Simulation summary

an In vacancy near the interface of Al2O3 on In-terminated InP(001), 3.5 Å into the InP from interface 1, the upper cation-terminated (001) face of InP against Al2O3, at a site bonded to 4 P by HSE06 hybrid DFT (remark: one site in one model; this method missed its lab check) => isotropic P-31 hyperfine coupling of the atom with the most spin (charge state -2) 261.8 MHz